DFT results

Task: estimate the DD-r2SCAN result for a P substitutional on Hf (P_Hf) in monoclinic hafnium oxide in P2_1/c, No. 14 (lowest-energy configuration for each charge state) (remark: not checked against measurements).
Answer: trap level Et − Ev (+/-) 3.69 eV, ∂(ε(+1/-1) − E_VBM)/∂P 13 meV/GPa and linear pressure coefficient of E_CBM − ε(+1/-1) -5 meV/GPa